When cubic double perovskite Ba₂LuBiO₆ is calculated with PBEsol (remark: doubtful: two programs disagree under PBEsol; without LO-TO splitting), the top optical phonon is 697 cm-1.
We ran PET-OMAD-S (machine-learned potential) on Ag2CdSiSe3Te [Cm] (+3% biaxial strain in the (100) plane) (remark: without LO-TO splitting) and found that its top optical phonon is 372 cm-1.
We ran LDA on CaMg₅As₄ [P3̄m1] (remark: without LO-TO splitting) and found that its top optical phonon is 290 cm-1.
When Cs2OsZnC6N6 [Fm-3m] is calculated with MACE-MPA-0 (machine-learned potential) (remark: without LO-TO splitting), the top optical phonon is 2148 cm-1.
We ran PET-MAD-S 1.6+D3(BJ) (machine-learned potential) on Hf₂SnS₆ [P3̄m1] (remark: without LO-TO splitting) and found that its top optical phonon is 369 cm-1.
When Sn₃S₂Te₄ [P3m1] (same cell size and shape as Zr₃S₂Te₄) is calculated with rVV10 (remark: without LO-TO splitting), the top optical phonon is 261 cm-1.
We ran r2SCAN on Ag₃Cl₂At [Imm2] (remark: without LO-TO splitting) and found that its top optical phonon is 191 cm-1.
When ordered Ga₀.₅Al₀.₅Bi [R3m] is calculated with r2SCAN (remark: without LO-TO splitting), the top optical phonon is 289 cm-1.